Crystal  Space group  Method  ⟨dNN⟩ (Tl site, 12-fold coordination) [Å]
monoclinic Tl2PbI4  C2/m, monoclinic  HSE06 hybrid DFT  4.065